formula & symmetry & case & method & E_form [eV] \\
\hline
La2Rh3Au & R-3m & neutral Au vacancy, 24-atom cell, from the pure elements & MACE-MPA-0 (machine-learned potential) & 2.18 \\
SrHOI & P63mc & neutral H vacancy, 32-atom cell, from the pure elements & HSE06 hybrid DFT & 2.88 \\